CrMnRhGe (F-43m)
functional: r²SCAN
N(EF): 0.42 per eV per atom